SnPbGa₂P₂As₂ (Cm); PBEsol; ρ 6.563 g cm⁻³; mean NN distance 2.543 Å; unit-cell parameter a 7.139 Å; b-axis lattice constant 3.703 Å; unit-cell edge length c 25.93 Å; lattice angle β of the conventional cell 91.03 deg
InBAs₂ (R3m); r2SCAN; ρ 5.498 g cm⁻³; mean NN distance 2.231 Å; unit-cell parameter a 3.840 Å; unit-cell edge length c 19.55 Å; mean first-shell distance at the As site 2.241 Å